First-principles data

## rhombohedral MgSc2O (R3m), (11-20) slab, 6.4 Å slab
r2SCAN results
γ_surf: 1.16 J/m²